{"formula": "cubic F2Sr", "sg": "Fm-3m", "xc": "evGW@r2SCAN", "calculated band-gap energy [eV]": 11.52}
{"formula": "ordered In0.8Al0.2P", "sg": "R3m", "xc": "hybrid DFT (HSE06)", "formation energy [eV atom⁻¹]": -0.40}
{"formula": "TiW", "sg": "Pmm2", "xc": "HISS", "remark": "doubtful: the average over energy may be far from the value at the Fermi level itself, and can even change the other way", "mean density of states in a window of roughly ±0.2 eV centred on E_F [states/eV per atom]": 0.402}
{"formula": "AgGe2S4Y", "sg": "P2/m", "xc": "DFT-PBEsol", "cell volume per atom [Å^3/atom]": 19.9}